langasite-type lanthanum gallium germanate / DFT-r2SCAN / V/N: 13.0 Å³/atom
monoclinic Pd<sub>5</sub>B in No. 14 / RPBE / O adsorption energy (RPBE): 0.60 eV / ΔE_CO* (RPBE): -1.25 eV / difference in adsorption energy (O minus CO) calculated with the RPBE functional: 1.85 eV
trigonal Zn<sub>2</sub>Sc<sub>3</sub>In<sub>5</sub>Sn<sub>2</sub>O<sub>18</sub> in No. 143 / r²SCAN, of the electrons alone, at long wavelengths / index of refraction (n): 2.080 / n<sub>max</sub> − n<sub>min</sub>: 0.052
triclinic Cs<sub>18</sub>Ti<sub>4</sub>O<sub>17</sub> in No. 2 / DFT-r2SCAN / energy relative to competing phases: 16 meV/atom